Calculated properties

Co₄Pd₃Pt₂Ni₄ (No. 8)
functional: optPBE-vdW
remark: doubtful: it includes the strain energy of another functional's geometry
ΔH_mix relative to Co₄Pt₅Ni₄ (I4/m) and Co₄Pd₅Ni₄ (I4/m): 6.609 meV/atom